Calculated properties

Pu2Pd2In (space group P4/mbm, #127); PBEsol (remark: not the ground state); C13: 85.26 GPa; C33: 118.2 GPa; C44: 45.13 GPa; largest on-site spin moment: 4.843 Bohr magnetons; Poisson's ratio (Hill): 0.353; longitudinal wave velocity of the polycrystalline aggregate: 3.288 km s⁻¹
Fe5Co2Sn (space group I4/mmm, #139); r2SCAN; C13: 142.7 GPa; C33: 194.1 GPa; C44: 115.5 GPa; largest on-site spin moment: 2.929 Bohr magnetons; Poisson's ratio (Hill): 0.306; longitudinal wave velocity of the polycrystalline aggregate: 5.511 km s⁻¹
AuAlGeSe4 (space group I-4, #82); PBEsol; C13: 32.45 GPa; C33: 60.28 GPa; C44: 27.78 GPa; Poisson's ratio (Hill): 0.278; longitudinal wave velocity of the polycrystalline aggregate: 3.357 km s⁻¹; shear sound speed (polycrystalline): 1.862 km s⁻¹
Mn2Al (space group I4/mmm); PBEsol; C13: 174.1 GPa; C33: 302.3 GPa; C44: 195.2 GPa; Poisson's ratio (Hill): 0.238; longitudinal wave velocity of the polycrystalline aggregate: 7.845 km s⁻¹; shear sound speed (polycrystalline): 4.597 km s⁻¹